HSE06 on r2SCAN geometries predicts that an O atom (neighbours Zn at 1.94 Å (which has 3 O), Zn at 1.95 Å (4 O), In at 2.07 Å (6 O), Zn at 2.17 Å (5 O); 3.28 Å from the defect) at an O vacancy (charge +1; the missing O was bonded to 4 Zn; nearest metals Zn at 1.8 Å, Zn at 1.9 Å, Zn at 2.0 Å, Zn at 3.0 Å and Zn at 3.3 Å) in amorphous oxide with a metal composition of In:Ga:Zn = 1:1:4 (remark: a learned potential made the glass; it may ionize in a larger cell; this form is never the stable one in HSE06) has a spin-up minus spin-down s-electron count in the atomic PAW sphere of 0.006 electrons and a np↑ − np↓ within the atomic PAW sphere of 0.026 electrons.

r2SCAN with semicore states predicts that an O atom (bonded to 2 In and 1 Ga at 1.85 to 2.08 Å) in amorphous InGaZnO4 (defect-free, quenched sample 8) (remark: such values missed their lab check; a learned potential made the glass) has a C_Q (e²qQ/h) of ¹⁷O of 4.54 MHz.

transition-state theory on HSE06-D3(BJ)//r2SCAN+rVV10 predicts that HfCl4 adsorbed on a full inhibitor layer of bis(dimethylamino)dimethylsilane (bound by SiMe2(NMe2)2 + H* → SiC4H12N* + C2H7N; 2.1 per nm²), less one molecule per cell, on amorphous SiO2 with 4.1 OH per nm² (1.45 nm² cell, gas at 10 Pa) (remark: not checked against measurements; one patch of a glass that a learned potential made; the reference layer relaxed to a lower form; the slab has a lower form; with estimated vibrations) has a log10 of the equilibrium fractional coverage by the intact molecule at 250 °C, ignoring reactions of -2.3.

ωB97M-V/SMD//B3LYP-D4 gives the first transition state in the aqueous oxidation of the Si-Si bond of SiH2(OH)-SiH3 (a cluster model of silicon) by H2O2 (3 further explicit waters, etchant at 1 mol/L, multistep oxidation; at this point: Si-O forms and 2 H transfers) a WBI(Si–Si_leaving) of 0.95, a partial charge on the central Si from IAO population analysis of 0.86 e, an IAO partial charge of the leaving silicon atom of 0.32 e and a WBI(Si–O, forming) of 0.41.

LAK on r2SCAN geometries predicts that an O atom (bonded to 2 In and 1 Ga; 3.00 Å from the defect) at an O vacancy holding one H (charge +1; as H on metal; the missing O was bonded to 2 In and 2 Ga; nearest metals In at 2.2 Å, Ga at 2.4 Å, Ga at 2.4 Å, In at 2.8 Å and Ga at 3.4 Å) in non-crystalline In-Ga oxide of metal composition In:Ga = 1:1 (remark: such values missed their lab check; a learned potential made the glass) has a C_Q (e²qQ/h) of ¹⁷O of 5.58 MHz.

r2SCAN+rVV10//rev-vdW-DF2 gives the reaction RuO(dmpd)* → Ru(dmpd)* + O* on Ru(10-15) (dmpd: 2,4-dimethylpentadienyl) (remark: this method puts whole depositions too far uphill) a reaction energy with each species adsorbed separately of -0.64 eV.

DFT (PBEsol) gives C at the asymmetric 31° grain boundary (-5 -3 4)/(-3 2 1) in θ-CuAl2 (lowest configuration found in the search, areal density 3.63 solute atoms/nm²) (remark: not checked against measurements; the solute changed the boundary's structure; a lower structure may exist) an average ΔE_seg per solute relative to the lowest-energy bulk site in CuAl2 (negative values favor segregation) of -0.60 eV.

r2SCAN+rVV10 gives the reaction Hf-O + CH3OH → Hf-OCH3 + H-O of one molecule with one Hf-O bond in HfO2 in non-crystalline form (one scissile bond of 2.4 Å picked for a low-energy TS, attacked Hf centre bearing 6 O, departing O bearing 4 Hf at 88°, 122° and 132° to the scissile bond) (remark: this method missed its lab check on reaction energies; a learned potential made the glass; other bonds change too; the search is unsure in glasses with a metal; the attacked bond doesn't fully break) a free energy change of the reaction at 25 °C with every gaseous species at 1 bar of 1.20 eV, a free energy change of the reaction at 400 °C with every gaseous species at 1 bar of 1.99 eV and a free energy change of the reaction at 900 °C with every gaseous species at 1 bar of 3.00 eV.

r2SCAN meta-GGA predicts that an In atom (neighbours O at 2.04, 2.10, 2.11 and 2.19 Å; H at 1.85 Å; nearest metal Zn at 2.91 Å; 1.85 Å from the defect) at interstitial H (charge 0; as H on metal; nearest metals Zn at 1.7 Å, In at 1.8 Å, Zn at 2.7 Å, Ga at 3.3 Å and In at 3.4 Å) in amorphous In-Ga-Zn oxide (In:Ga:Zn = 1:1:2) (remark: a learned potential made the glass; the structure isn't a minimum in HSE06; this form is never the stable one in HSE06) has a spin-up minus spin-down s-electron count in the atomic PAW sphere of -0.005 electrons, a np↑ − np↓ within the atomic PAW sphere of 0.007 electrons and a d contribution to the atomic spin moment inside the PAW sphere of 0.014 electrons.

rev-vdW-DF2//r2SCAN+rVV10 gives an inhibitor layer of p-toluidine (bound by toluidine → C7H8N* + ½ H2) on bare Mo(110) (1.54 nm² cell) (remark: r2SCAN+rVV10 missed its lab check on layers' densities and losses) a maximum coverage before sites run out or added molecules gain over 2.0 eV less than the first of 2.0 molecules per nm².

HSE06 hybrid DFT predicts that the V_As-V_Ga complex in zinc-blende GaAs (charge -1, spin 1/2, about Cs symmetry, nucleus: Ga with 4 As at 2.45 to 2.47 Å, 4.07 Å from the atom with the most spin) (remark: this charge is never the stable one; the isotropic part lacks core polarization) has an isotropic hf interaction constant a of ⁶⁹Ga of 86.2 MHz and an axial hyperfine coupling constant b of ⁶⁹Ga (with A∥ = a + 2b) of 5.47 MHz.

r2SCAN meta-GGA predicts that S substituting for Ni at the metastable form of the coincidence interface of NiAl(110) with N-terminated wurtzite AlN(000-1) (substitutional solute on the Ni sublattice at 1.5 Å from the interfacial plane, 0.93 nm² per solute, 8:11 supercell matching, rotation 12.4°, in-plane strain in AlN of 3.7% and -2.7%) (remark: not checked against measurements; an idealized interface, with no sites tried inside the AlN; the clean interface may be only metastable; the solute has traded sites with a host atom; the solute relaxes over 1 Å off that site) has an E_seg vs. substitutional solute in bulk NiAl (E_seg < 0: segregation favored) of -3.23 eV.

ωB97X-D3(BJ) predicts that the gas-phase transition structure for the formation of Si(CH3)3(OSiF(OSiH3)2) and HCl from SiCl(CH3)3 and SiF(OH)(OSiH3)2 (singlet path; second reactant: a molecular model of a silanol beside a fluoride; surface modeled: silica) has a magnitude of the imaginary wavenumber of 149 cm^-1 and a Hirshfeld charge of the first reactant fragment of -0.13 e.

r2SCAN+rVV10//rev-vdW-DF2 predicts that the reaction SiCl* → Cl* + Si* on Si-terminated C49-TiSi2(021) (axes a < c < b) (remark: the same calculation in rev-vdW-DF2 missed its lab check) has a forward barrier Ea,fwd, referenced to the adsorbed reactant of 0.82 eV.

transition-state theory on optB88-vdW//r2SCAN+rVV10 (no better than guessing on published processes) gives the initial uptake of (cyclopentadienyl)tris(dimethylamido)hafnium with no inhibitor on bare TiN(100) vs. amorphous SiO2 (4.1 OH nm⁻²) (p_precursor = 10 Pa) (remark: r2SCAN+rVV10 missed its lab check on sticking probabilities; first steps on ideal surfaces, not a film's selectivity; one patch of a glass that a learned potential made; the slab has a lower form; this approach missed its lab check on selectivity; uptake on TiN(100) may be too high) a base-10 logarithm of the TiN(100)-to-SiO2 uptake rate ratio at 150 °C of -0.2.

RPBE//rev-vdW-DF2 gives SiCl* on the Ni-terminated δ-Ni2Si(100) surface (axes b < a < c) (remark: the same calculation in rev-vdW-DF2 missed its lab check) a ΔEf (vs. SiH4(g), HCl(g), H2(g)) of -1.42 eV.

r2SCAN+rVV10 predicts that the etch step (*Ge)GeCl3 + *Ge-Cl → *Ge + *Ge + GeCl4(g) (GeCl4 leaving, with a neighbour's Cl; once the site has reacted with 2 Cl2) on Si0.5Ge0.5(100)-(2×1), with one Cl on each dimer atom (at a site where one Ge atom starts bonded to Cl at 2.24, Si at 2.38, Si at 2.38, Si at 2.43 Å, 1.22 nm² cell) (remark: this method missed its lab check on barriers; a lower path may exist; includes the strain of a crowded layer; one random arrangement of the alloy) has an activation barrier from an intermediate of 0.56 eV and a transition-state energy relative to the adsorbed products of 0.81 eV.

RPBE on rescaled rev-vdW-DF2 geometries gives C in place of one Ni atom 5.0 Å below the Ni/Si-terminated NiSi(010) surface (axes b < a < c, C relaxes off the site) (remark: the same calculation in rev-vdW-DF2 missed its lab check on pure metals) a ΔE_subst with CH4(g) → C + 2 H2(g) as the C source and ferromagnetic Ni(s) as the Ni sink of 4.79 eV.

r2SCAN+rVV10 gives N substituting for O at the 180° domain wall on (010) in ferroelectric orthorhombic (Pca2_1) Hf0.5Zr0.5O2 (wall retaining the tetragonal pattern and polar-layer alignment, layer-by-layer cation order along [001], q = -1, defect at reduced coordinates (0.25, 0.25, 0.25) of the nonpolar parent structure, 4-fold oxygen site, 53 Å² of wall per defect) (remark: not checked against measurements; uncorrected for its images' field, which can attract the wall) a defect binding energy at the domain wall, where positive values favor binding of 0.004 eV and an unsigned energy difference of the defect between the two domains of 0.004 eV.

ωB97M-V/C-PCM//B3LYP-D4 predicts that rupture of the Si–O linkage of SiF3-OSiH3 (a molecular model of SiO2) in water on attack by HO2⁻ (whose O–O linkage stays intact) (3 additional explicit water molecules, 1 M etchant, associative mechanism) (remark: this method missed its lab check) has an effective activation Gibbs energy at 25 °C (maximum rise above the lowest preceding minimum, reactants and off-path minima included) of 66.9 kJ/mol and a decadic logarithm of the Eyring–Polanyi rate per bond in s⁻¹ at 25 °C with etchant at 1 mol dm⁻³ of 1.1.

r2SCAN molecular dynamics predicts that the recoil ejection of H from the surface of β-Si3N4(0001) with 6.0 Cl and 6.0 NH per nm² (single recoil event of 5.4 eV, H knocked outward at 0° to the surface normal, starting 1.01 Å below the highest atom, 1 H-N bond to the substrate, 1.50 nm² supercell at 0 K) has a hydrogen height increase Δh at 1.81 fs of 0.53 Å, a hydrogen height increase Δh at 4.44 fs of 1.04 Å, a hydrogen height increase Δh at 10.61 fs of 1.55 Å, a hydrogen height increase Δh at 20.3 fs of 2.03 Å, a hydrogen height increase Δh at 28.58 fs of 2.52 Å and a hydrogen height increase Δh at 36.31 fs of 3.05 Å.

r2SCAN + Boltzmann transport with a constant relaxation time gives HfOsSi (Ima2, no. 46) (at the r2SCAN equilibrium geometry, lattice constants ordered c < a < b) (remark: this method missed its lab check on Hall coefficients for a constant mean free path; so anisotropic that a polycrystal's value can lie far from the mean) an ordinary Hall coefficient for B ∥ a and ωcτ ≪ 1 at 295 K (RH < 0 for electrons) of 6.06 ×10⁻¹⁰ m³/C, a 295 K ordinary Hall coeff. (low field, B along b, − for electrons, + for holes) of 6.20 ×10⁻¹⁰ m³/C, a low-field ordinary Hall coeff. (295 K, B ∥ c, n-type negative) of -1.56 ×10⁻¹⁰ m³/C and a low-field ordinary Hall constant at 295 K, averaged over field directions (positive if hole-like) of 3.57 ×10⁻¹⁰ m³/C.

LC-ωPBE-D3(BJ)/SMD//B3LYP-D4 predicts that the aqueous reaction H2SO4 + Ga(OH)2(OGa(OH)2(H2O))(H2O) → S(O)2(OH)(OGa(OH)2(H2O)) + Ga(OH)3(H2O) (1 M undissociated species in pure water, implicit solvent only) (remark: checked against only a few measurements) has a Gibbs free energy of reaction at 25 °C of -16.1 kJ/mol.

r2SCAN+rVV10 gives SiMe2Cl2 adsorbed on hydroxylated α-Al2O3(0001), with 15.3 bridging OH per nm² (coverage 0.73 per nm², intact) an E_def(surface) of 0.02 eV, an adsorbate deformation energy of 0.02 eV, an adsorbate-surface interaction energy E_int at the adsorbed geometry of -0.58 eV and a nonlocal correlation contribution to the adsorption energy (dispersion) of -0.30 eV.